Relaxed structures from a DFT study of interstitial Be at the In core of the 30° Shockley partial in InP (F-43m)

They can include metastable forms and reference structures, such as a clean host or a free molecule. Learned potentials proposed many of the starting structures, and made any amorphous part.

The defect in the dipole's cell (BeIn288P288, charge +3), relaxed in r2SCAN:
577
Lattice="22.3452 -20.4671 0.9988 21.172 20.4671 -0.9253 0 0 16.707" pbc="T T T"
P 13.002 9.795 -0.415
In 29.916 10.628 -0.355
In 27.544 7.23 -0.263
P 27.514 9.78 -0.265
In 15.428 10.638 -0.289
P 15.459 13.207 -0.265
P 17.889 6.396 -0.238
P 25.143 6.377 -0.206
In 20.307 7.232 -0.202
P 20.279 9.789 -0.219
In 22.692 10.634 -0.213
P 22.695 13.192 -0.174
In 17.888 14.04 -0.183
In 25.102 14.04 -0.208
P 17.959 16.603 -0.083
P 25.126 16.596 -0.124
In 20.384 17.473 -0.067
In 15.859 0.446 0.029
P 13.521 -0.477 0.135
In 27.984 -3.003 0.23
In 33.542 0.668 0.228
In 13.549 -3.032 0.287
P 32.972 -3.737 0.351
In 11.178 -6.566 0.478
In 32.946 -6.335 0.471
P 11.227 -4.051 0.488
P 8.742 -7.296 0.61
In 6.346 -3.004 0.731
In 35.42 -2.972 0.84
P 6.384 -0.44 0.863
In 4.05 0.472 0.984
P 42.929 -0.432 1.094
In 40.539 0.438 1.166
P 4.402 3.005 1.239
In 6.857 3.837 1.298
P 35.674 -0.419 1.353
P 6.918 6.393 1.415
In 35.941 3.884 1.499
P 35.967 6.426 1.55
P 9.97 -0.636 1.626
In 9.357 7.206 1.61
P 11.888 2.925 1.71
P 33.54 3.022 1.673
In 31.139 7.294 1.714
P 31.136 9.832 1.73
In 11.791 10.671 1.655
In 14.297 3.83 1.835
P 14.239 6.388 1.754
P 28.762 6.387 1.819
In 16.661 7.236 1.839
P 16.646 9.798 1.811
In 26.309 10.631 1.83
P 31.426 -0.392 1.931
P 19.184 2.981 1.944
P 26.427 2.971 1.949
In 28.814 3.834 1.87
P 21.523 6.381 1.892
In 23.932 7.227 1.883
P 23.902 9.784 1.871
In 19.068 10.635 1.868
P 19.088 13.196 1.909
P 26.304 13.186 1.865
In 21.503 14.048 1.923
In 21.595 3.825 1.961
P 21.561 16.609 2.019
In 23.974 17.474 1.99
P 24.175 -0.442 2.11
In 12.24 0.414 2.136
In 19.358 0.432 2.128
In 26.563 0.421 2.084
In 21.929 -16.613 2.241
P 16.955 -0.421 2.178
P 19.51 -17.474 2.289
P 22.002 -14.056 2.331
In 24.422 -13.205 2.335
In 21.995 -6.391 2.334
P 21.928 -3.834 2.257
P 29.253 -3.817 2.347
In 17.105 -2.975 2.293
In 24.339 -2.995 2.266
In 17.204 -13.191 2.392
P 17.2 -10.64 2.422
P 24.447 -10.644 2.367
In 19.611 -9.791 2.371
In 26.87 -9.8 2.411
P 19.583 -7.235 2.353
P 26.866 -7.236 2.378
In 14.755 -6.398 2.442
P 14.711 -3.842 2.402
In 31.671 -2.943 2.383
In 29.289 -6.389 2.451
In 9.961 -3.101 2.469
P 31.725 -10.682 2.554
In 12.379 -9.813 2.563
P 12.359 -7.266 2.603
P 34.16 -7.213 2.59
In 7.536 -6.442 2.706
In 36.596 -6.407 2.82
P 7.559 -3.889 2.767
In 7.818 0.434 2.795
P 36.653 -3.835 2.923
In 39.103 -3.014 3.012
P 2.96 -0.433 3.093
In 33.581 0.661 3.069
In 0.573 0.441 3.154
P 39.356 -0.458 3.251
P 8.13 2.933 3.37
In 37.012 0.448 3.457
P 37.094 3.008 3.583
In 10.589 3.728 3.738
P 10.58 6.314 3.72
In 34.789 7.27 3.661
In 32.357 3.952 3.828
P 32.368 6.475 3.783
In 12.996 7.216 3.824
P 13.002 9.793 3.763
In 29.927 10.655 3.831
P 17.882 6.382 3.938
In 27.552 7.239 3.912
P 27.525 9.792 3.909
In 15.425 10.641 3.893
P 15.45 13.21 3.924
P 15.522 2.975 3.959
P 30.023 2.972 3.959
In 17.946 3.824 4.014
In 25.219 3.829 4.034
P 25.151 6.383 3.97
In 20.3 7.228 3.973
P 20.282 9.787 3.957
In 22.695 10.638 3.96
P 22.712 13.199 4
In 17.878 14.04 4
In 25.122 14.057 3.966
In 30.159 0.416 4.096
P 22.82 2.974 4.057
P 17.941 16.602 4.106
P 25.187 16.619 4.051
In 20.364 17.465 4.117
P 27.783 -0.454 4.183
P 20.596 -0.43 4.206
In 15.659 0.43 4.226
In 22.992 0.423 4.198
P 23.122 -17.469 4.328
In 25.548 -16.607 4.332
In 20.724 -2.983 4.342
In 18.336 -16.605 4.398
P 25.626 -14.051 4.428
In 20.805 -13.197 4.426
P 23.212 -7.235 4.43
In 18.381 -6.389 4.445
P 18.322 -3.834 4.374
P 25.571 -3.84 4.37
In 27.988 -3.004 4.412
P 13.22 -0.432 4.361
P 18.392 -14.051 4.472
In 28.053 -13.206 4.494
P 20.816 -10.639 4.459
P 28.09 -10.641 4.511
In 16.006 -9.794 4.522
In 23.232 -9.794 4.452
P 15.978 -7.244 4.513
In 25.632 -6.4 4.455
P 32.986 -3.719 4.54
In 13.475 -2.982 4.468
P 13.606 -10.659 4.616
In 30.518 -9.797 4.622
P 30.533 -7.217 4.56
In 11.115 -6.355 4.664
In 32.951 -6.321 4.651
P 11.057 -3.766 4.68
P 8.735 -7.261 4.79
In 6.434 -2.997 4.896
In 35.449 -2.996 5.032
P 6.728 -0.437 4.988
In 4.284 0.432 5.13
P 42.877 -0.441 5.291
In 40.497 0.436 5.385
P 4.439 2.987 5.405
In 6.881 3.821 5.455
P 35.867 -0.485 5.57
P 6.929 6.385 5.578
In 35.987 3.928 5.711
P 35.986 6.464 5.748
In 33.63 0.657 5.832
In 9.362 7.209 5.778
In 11.792 10.675 5.83
P 11.838 2.89 5.917
P 33.575 3.173 5.934
P 14.226 6.364 5.934
In 31.152 7.267 5.902
P 31.138 9.813 5.904
In 14.269 3.799 6.023
In 28.815 3.839 6.049
P 28.762 6.391 5.995
In 16.651 7.221 6.015
P 16.645 9.785 5.986
P 23.898 9.784 6.045
In 19.066 10.629 6.043
In 26.304 10.629 6.001
P 26.297 13.182 6.046
P 19.184 2.981 6.115
P 26.429 2.971 6.127
In 21.592 3.828 6.129
P 21.52 6.383 6.065
In 23.928 7.23 6.053
P 19.091 13.191 6.082
In 21.507 14.046 6.095
In 23.982 17.482 6.148
P 21.571 16.607 6.186
P 16.966 -0.433 6.273
P 24.206 -0.432 6.302
P 31.397 -0.418 6.251
In 19.357 0.431 6.258
In 26.61 0.423 6.286
In 21.929 -16.608 6.424
P 21.938 -3.827 6.443
In 17.101 -2.984 6.448
In 24.351 -2.986 6.449
P 19.515 -17.475 6.476
P 22.001 -14.051 6.51
In 24.418 -13.194 6.514
P 24.446 -10.636 6.544
P 19.59 -7.225 6.538
In 22.003 -6.384 6.517
P 14.709 -3.854 6.527
P 29.251 -3.821 6.526
In 17.221 -13.17 6.576
P 17.21 -10.622 6.609
In 19.62 -9.78 6.553
In 26.869 -9.796 6.591
P 26.864 -7.234 6.556
In 14.759 -6.408 6.599
In 29.286 -6.388 6.63
In 31.675 -2.962 6.587
In 12.102 0.407 6.556
P 31.726 -10.679 6.728
In 12.376 -9.822 6.695
P 12.36 -7.276 6.69
P 34.159 -7.211 6.769
In 7.527 -6.447 6.896
In 9.927 -3.098 6.909
In 36.59 -6.397 7.015
P 7.527 -3.902 6.988
P 36.639 -3.829 7.142
In 39.087 -3.004 7.204
P 2.995 -0.422 7.187
In 7.678 0.45 7.221
In 0.6 0.441 7.283
P 39.324 -0.45 7.483
P 8.086 2.969 7.572
P 9.929 -0.625 7.734
In 36.961 0.454 7.692
P 37.126 3.009 7.775
In 34.766 7.307 7.845
In 10.558 3.748 7.933
P 10.572 6.327 7.898
P 13.003 9.793 7.936
P 32.365 6.46 7.989
In 12.993 7.218 8
In 29.91 10.64 7.997
P 15.551 2.98 8.133
P 30.011 3.007 8.146
In 32.372 3.922 8.059
P 17.889 6.395 8.115
P 25.137 6.382 8.142
In 20.307 7.231 8.15
In 27.537 7.237 8.082
P 20.281 9.787 8.134
P 27.511 9.787 8.082
In 15.43 10.634 8.068
In 22.694 10.632 8.139
P 15.464 13.201 8.096
In 25.104 14.039 8.144
P 22.801 2.972 8.228
In 17.962 3.842 8.187
In 25.198 3.829 8.2
P 22.698 13.189 8.179
In 17.889 14.043 8.174
P 25.13 16.594 8.23
P 17.961 16.604 8.277
In 20.387 17.469 8.291
P 20.538 -0.427 8.378
P 27.851 -0.422 8.386
In 15.857 0.447 8.38
In 22.941 0.419 8.354
In 30.247 0.469 8.365
P 23.137 -17.47 8.499
In 25.562 -16.609 8.494
P 25.591 -3.826 8.55
In 20.704 -2.979 8.516
P 13.52 -0.476 8.486
In 18.354 -16.601 8.586
P 25.631 -14.052 8.595
In 20.811 -13.192 8.608
P 20.824 -10.636 8.637
In 23.239 -9.787 8.633
P 23.224 -7.229 8.608
In 18.367 -6.382 8.623
In 25.643 -6.386 8.635
P 18.297 -3.826 8.552
In 13.548 -3.031 8.64
In 28.009 -2.975 8.595
P 18.401 -14.048 8.653
In 28.061 -13.217 8.662
P 28.09 -10.65 8.686
In 15.991 -9.783 8.701
P 15.958 -7.229 8.695
P 30.527 -7.224 8.737
P 32.967 -3.751 8.722
P 13.577 -10.614 8.797
In 30.515 -9.802 8.8
In 11.178 -6.564 8.83
In 32.943 -6.335 8.833
P 11.226 -4.049 8.84
P 8.739 -7.287 8.961
In 6.348 -3.004 9.084
In 35.373 -2.873 9.186
P 6.391 -0.441 9.219
In 4.059 0.473 9.343
P 42.948 -0.438 9.463
In 40.56 0.43 9.55
P 35.389 -0.301 9.59
P 4.405 3.007 9.595
In 6.86 3.837 9.652
P 6.92 6.393 9.768
In 35.899 3.877 9.855
P 35.956 6.421 9.905
P 9.973 -0.635 9.978
Be 33.538 0.728 9.998
P 33.569 2.862 10.039
In 9.359 7.206 9.963
In 11.795 10.667 10.008
P 11.889 2.925 10.063
P 14.24 6.388 10.107
In 31.133 7.314 10.059
P 31.13 9.848 10.08
In 14.298 3.83 10.188
In 28.775 3.867 10.21
P 21.52 6.382 10.245
P 28.749 6.416 10.167
In 16.663 7.233 10.195
In 23.929 7.23 10.234
P 16.65 9.794 10.166
P 23.902 9.785 10.225
In 19.071 10.632 10.222
In 26.308 10.633 10.182
P 26.305 13.188 10.219
P 19.179 2.981 10.297
P 26.4 2.978 10.292
In 21.589 3.827 10.311
P 19.093 13.193 10.261
In 21.507 14.045 10.278
In 23.979 17.47 10.345
P 24.155 -0.442 10.447
P 31.679 -0.281 10.399
In 26.536 0.424 10.406
P 21.567 16.604 10.373
P 16.949 -0.421 10.53
In 12.242 0.414 10.49
In 19.35 0.432 10.476
In 21.948 -16.607 10.602
P 21.928 -3.835 10.609
In 17.103 -2.974 10.646
In 24.339 -2.992 10.615
P 19.539 -17.477 10.656
P 22.012 -14.05 10.687
In 17.194 -13.197 10.746
In 24.43 -13.196 10.691
P 24.456 -10.635 10.721
In 19.608 -9.792 10.725
P 19.583 -7.236 10.706
P 26.882 -7.217 10.733
In 21.995 -6.391 10.687
P 29.295 -3.776 10.703
In 31.713 -2.85 10.742
P 17.198 -10.644 10.775
In 26.878 -9.785 10.765
In 14.755 -6.396 10.796
In 29.306 -6.354 10.805
P 14.71 -3.841 10.755
In 9.963 -3.099 10.823
P 31.726 -10.683 10.906
In 12.376 -9.807 10.918
P 34.163 -7.221 10.941
P 12.359 -7.262 10.957
In 7.535 -6.437 11.06
P 7.56 -3.886 11.121
In 36.587 -6.378 11.158
P 36.633 -3.803 11.242
In 7.822 0.433 11.15
In 39.083 -2.99 11.354
P 2.97 -0.436 11.451
In 0.586 0.441 11.514
P 39.234 -0.427 11.568
In 36.834 0.462 11.622
P 8.132 2.933 11.725
P 37.096 3.003 11.913
In 32.342 3.915 12.024
In 34.767 7.266 12.006
In 10.591 3.728 12.092
P 10.582 6.313 12.074
P 32.353 6.452 12.106
P 13.004 9.791 12.116
In 12.998 7.215 12.178
In 15.425 10.649 12.24
In 29.923 10.665 12.182
In 30.116 0.466 12.293
P 15.523 2.975 12.314
P 29.983 3.013 12.284
P 17.884 6.381 12.294
P 25.144 6.387 12.323
In 20.302 7.226 12.329
In 27.542 7.251 12.263
P 20.284 9.786 12.312
P 27.521 9.803 12.265
In 22.697 10.636 12.317
P 15.447 13.221 12.259
In 17.877 14.045 12.343
In 25.124 14.055 12.322
P 22.808 2.975 12.408
In 17.948 3.823 12.371
In 25.203 3.834 12.38
P 22.714 13.197 12.357
P 17.939 16.608 12.437
P 25.19 16.617 12.407
P 27.754 -0.437 12.49
In 22.972 0.423 12.536
In 20.362 17.468 12.463
P 20.581 -0.434 12.555
In 15.661 0.43 12.582
P 23.131 -17.47 12.689
In 18.33 -16.608 12.741
In 25.554 -16.606 12.69
P 18.318 -3.837 12.727
P 25.574 -3.836 12.719
In 20.72 -2.986 12.693
In 27.989 -2.982 12.748
P 13.221 -0.431 12.715
P 18.389 -14.053 12.823
P 25.628 -14.05 12.784
In 20.801 -13.197 12.777
In 28.054 -13.206 12.847
P 20.815 -10.64 12.811
In 23.232 -9.793 12.804
P 23.214 -7.234 12.782
In 18.378 -6.392 12.797
In 25.633 -6.395 12.806
In 13.476 -2.981 12.822
P 28.089 -10.642 12.864
In 16 -9.798 12.873
P 15.975 -7.247 12.866
P 30.53 -7.221 12.912
P 32.983 -3.747 12.882
P 13.6 -10.662 12.968
In 30.516 -9.799 12.973
In 11.115 -6.352 13.019
In 32.949 -6.336 13
P 11.058 -3.763 13.035
P 8.733 -7.253 13.144
In 6.436 -2.998 13.252
In 35.421 -2.978 13.348
P 6.731 -0.438 13.344
In 4.289 0.431 13.487
P 42.843 -0.435 13.624
P 35.687 -0.429 13.743
In 40.45 0.436 13.675
P 4.442 2.986 13.762
In 6.883 3.821 13.811
P 6.93 6.384 13.931
In 35.944 3.903 14.014
P 33.512 3.176 14.138
P 35.97 6.445 14.088
In 9.362 7.208 14.131
In 33.46 0.659 14.168
In 31.148 7.269 14.215
P 31.137 9.814 14.248
In 11.793 10.671 14.184
P 11.839 2.891 14.271
P 14.227 6.365 14.29
P 28.756 6.402 14.344
P 16.643 9.79 14.335
P 31.226 -0.479 14.405
In 14.271 3.8 14.378
In 28.792 3.854 14.381
P 21.522 6.381 14.423
In 16.652 7.225 14.368
In 23.93 7.227 14.413
P 23.899 9.782 14.403
In 19.066 10.632 14.395
In 26.305 10.628 14.362
P 19.088 13.195 14.429
P 26.297 13.181 14.404
In 21.505 14.048 14.447
P 19.186 2.98 14.472
P 26.413 2.974 14.473
In 21.595 3.826 14.489
P 21.566 16.61 14.535
In 23.98 17.483 14.5
P 16.968 -0.433 14.629
P 24.172 -0.439 14.639
In 19.361 0.43 14.617
In 26.563 0.423 14.585
P 19.502 -17.48 14.821
In 21.919 -16.612 14.777
P 21.93 -3.833 14.794
In 17.101 -2.985 14.802
In 24.342 -2.992 14.794
P 21.994 -14.056 14.861
In 17.205 -13.181 14.922
In 24.412 -13.199 14.867
P 24.441 -10.642 14.897
In 19.613 -9.787 14.905
In 26.864 -9.804 14.944
P 19.584 -7.232 14.891
P 26.855 -7.243 14.908
In 21.997 -6.39 14.868
P 14.709 -3.855 14.881
P 29.228 -3.837 14.871
In 31.648 -2.986 14.898
In 12.103 0.407 14.911
P 17.203 -10.631 14.96
In 12.376 -9.822 15.047
P 12.36 -7.277 15.044
In 14.759 -6.408 14.952
In 29.277 -6.402 14.981
P 31.726 -10.681 15.079
P 34.161 -7.216 15.118
In 7.528 -6.449 15.254
In 36.591 -6.395 15.35
P 7.528 -3.903 15.345
In 9.927 -3.098 15.264
P 36.643 -3.821 15.451
In 39.097 -3.017 15.541
P 2.979 -0.42 15.534
In 0.579 0.44 15.619
In 7.679 0.45 15.577
P 39.31 -0.46 15.788
In 36.939 0.414 15.89
P 8.087 2.969 15.927
P 9.93 -0.625 16.089
P 37.074 2.976 16.093
In 34.777 7.303 16.188
In 10.558 3.748 16.288
In 32.338 3.971 16.285
P 10.572 6.328 16.252
P 32.36 6.493 16.318
In 12.992 7.219 16.355
In 30.093 0.442 16.523
P 15.553 2.98 16.488
P 30.004 2.996 16.467
In 17.964 3.843 16.543
P 22.81 2.97 16.588
In 25.209 3.823 16.563
P 27.745 -0.456 16.704
P 20.548 -0.427 16.737
In 22.953 0.417 16.718
P 23.128 -17.473 16.85
In 25.556 -16.612 16.847
In 18.315 -16.618 16.92
P 25.628 -14.055 16.948
P 18.298 -3.826 16.906
P 25.569 -3.844 16.9
In 20.705 -2.98 16.869
P 18.384 -14.062 16.999
In 20.797 -13.204 16.957
In 28.059 -13.221 17.015
P 28.089 -10.653 17.038
P 20.815 -10.647 16.989
In 23.23 -9.799 16.985
P 15.958 -7.23 17.048
P 23.212 -7.241 16.961
In 18.367 -6.383 16.976
In 25.63 -6.402 16.986
P 13.579 -10.618 17.148
In 15.991 -9.783 17.053
P 30.527 -7.227 17.088
In 30.516 -9.806 17.151
